Simulation summary

compound & space group & case & functional & result \\
\hline
FeV$_6$W & No. 38 & (001) plane strained biaxially by +0.5% & HSE06 hybrid DFT & calculated energy gap 0.0 eV \\
FeCo3Pd & P1 & Cm order & GGA-PBEsol & a 2.558 angstrom; lattice constant b 4.383 angstrom; lattice constant c 5.634 angstrom; ρ$_{calc}$ 9.760 g/cm^3; average nearest-neighbor distance 2.456 angstrom \\